Q: What does PBE give for the (001) surface of PtGe2 in Pnnm (4.4 Å film)?
A: The density of states within about 0.2 eV of the Fermi energy is 0.462 states/eV per atom.

Q: What does PBE give for ordered Al0.25Ga0.75P in P-43m (remark: doubtful: it includes the strain energy of another functional's geometry)?
A: The mixing enthalpy with respect to F-43m AlP and F-43m GaP is 1.719 meV atom⁻¹.